Simulation summary

Within r2SCAN, with independent particles, Mo3BaS3 (P6_3/m, hexagonal) is found to have a 193 nm k value of the film of 2.24 and a n_film(193 nm) of 1.77.

Within HSE06, ZnAgSi3AsP4 (P1, triclinic) is found to have a computed Eg of 1.72 eV.

Within r2SCAN, NbLi4O4 (I4/m, tetragonal) is found to have a photon-energy span of the optically clear window above the lowest-lying plasmon mode of 5.00 eV, a bandwidth of hyperbolic dispersion of 3.04 eV, a C* (CIE L*C*h) of 1, a L* colour parameter of 70, a colour coordinate a* of -1 and a b* value of 1.

HgScHo (100) (Pnma, orthorhombic) was studied in r2SCAN, where its surface energy γ equals 1.31 J m-2.

Within HSE06, CuAgSb2Se4 (P2_1/c, monoclinic) is found to have a computed smallest valence-to-conduction band separation at the same k-point of 1.41 eV.

Within r2SCAN, Ga6TeSe4S4 (Pmmn) is found to have a computed Kane energy at the minimum direct band gap of 0.15 eV.

Within derived from AMSET without the carriers' screening of phonons (r2SCAN's bands fitted to HSE06's, with spin-orbit coupling), and from the phonons' Boltzmann equation (r2SCAN+rVV10), Ge8Se7S (P-1, triclinic) is found to have a dimensionless figure of merit at 600 K, optimized over hole concentration, with the phonon thermal conductivity scaled from 300 K of 0.4.

Within phonons at Γ and the response to a field (r2SCAN+rVV10), Sb2Te3 (Pnma) (temperature: 600, bands: hse06, carriers: electrons, doping: 19) is found to have a low-frequency dielectric constant used as input to AMSET of 64.2 and an effective polar optical phonon energy of 14 meV.

Within r2SCAN, Cs2PbGe (I41cd) is found to have a volume of 44.3 Å³ per atom.

Within r2SCAN, Sn3Ba2O8 (R-3m, rhombohedral) is found to have a shear modulus of elasticity of 41 GPa and a Young modulus of 109 GPa.

Within the Bethe-Salpeter equation (on r2SCAN's bands), PbSiF6 (P2/c) is found to have an Eb^BSE (lowest singlet exciton) of 1.379 eV, a singlet–triplet exchange splitting of the lowest exciton of 1050.4 meV, a first bright exciton's oscillator strength in its most strongly absorbed polarisation of 21.2 per nm³, a total oscillator strength f_tot of the first bright exciton of 7.06 per nm³, an energy difference ΔE between the first non-dark singlet state and the lowest singlet state of 51 meV and an energy offset ΔE of the lowest optically bright exciton from the lowest singlet state of 51 meV.

Within AMSET without the carriers' screening of phonons (r2SCAN's bands fitted to HSE06's, with spin-orbit coupling), Zn2Sn3Te5 (R3m) (temperature: 600, bands: hse06, carriers: electrons, doping: 19) is found to have an AMSET-calculated electron mobility μe at 600 K of 69 cm2/V·s, a second-best-axis μn at 600 K computed with AMSET of 76 cm2/V·s, a fraction of electron scattering due to polar phonons in the pure crystal at 600 K of 87 %, a polar optical phonon scattering rate of electrons in the pure crystal at 600 K of 80.6 per ps, a μn from AMSET at 600 K and 10¹⁹ electrons/cm³ of 64 cm2/V·s and an n-type electrical conductivity from AMSET at a carrier density of 10¹⁹ cm⁻³ and T = 600 K of 103 S/cm.

Within r2SCAN, Ag2SiP2 (I-42d, tetragonal) is found to have a computed Eg of 0.36 eV.

KNiO2 (Pmmn) was studied in r2SCAN+U, where its net spin moment equals 0.00 μB/atom.

Within PBEsol, Sr9O7 (R-3m, rhombohedral) is found to have a net spin moment of 0.00 μB/atom.

Within HSE06, ReAg3Li2O6 (C2/m, monoclinic) is found to have a high-frequency dielectric constant of 6.17, a min. optical phonon freq. (Γ point) of 52 cm-1 and a highest phonon frequency at Γ with the non-analytical term correction of 857 cm-1.